DFT results

Formula & Symmetry & System & Theory & MLIP-BTE fraction of phonon thermal conductivity arising from intermode tunneling at 300 K [%] & Relative contribution of four-phonon processes to the scattering of heat-carrying modes at 300 K, from the Boltzmann transport equation with a machine-learned potential [%] & Phonon mean free path at which the normalized cumulative κ$_{L}$ reaches 0.5 (BTE with an MLFF, T = 300 K) [nm] & Phonon thermal conductivity along a at 300 K from the BTE with MLIP force constants [W/(m K)] & Phononic thermal conductivity κ$_{ph}$ parallel to the crystallographic b axis at 300 K from the BTE with a machine learning potential (MLP) [W/(m K)] & κ$_{L}$ along c at 300 K (MLIP-BTE) [W/(m K)] \\
\hline
Ir$_2$VLuSb$_2$ & I$\bar{4}$2d, tetragonal & temperature: 300 & Boltzmann equation in PET-MAD, on a structure that the potential relaxed and DFT didn't & 3.87 & 7.4 & 38.1 & 3.92 & 3.92 & 3.25 \\
BaO$_{15}$V$_{6}$Zr$_{4}$ & Im$\bar{3}$m & temperature: 300 & Boltzmann equation in PET-OMat, on a structure that the potential relaxed and DFT didn't & 11.46 & 5.4 & 11.1 & 5.91 & 5.91 & 5.91 \\